| Crystal | Symmetry | System | lab value | Method | Result |
|---|---|---|---|---|---|
| ClOV | #59 | - | ordered moment = 1.48 μB (orthorhombic, for V, 4 K) | vdW-DF-cx | V spin moment 1.15 μB |
| Bi2O2Se | #139 | based on the r2SCAN crystal structure | - | DD-RSH-CAM with spin-orbit coupling | calculated electronic band gap 0.83 eV |